With DSH, we obtain for CS2 [Cmce] (+4.5% biaxial strain in the (010) plane, other dimensions held) a calculated smallest direct gap of 6.383 eV. Calculations on BeZnSeTe [R3m] with GW (G₀W₀@r²SCAN) yield a calculated smallest direct gap of 2.893 eV.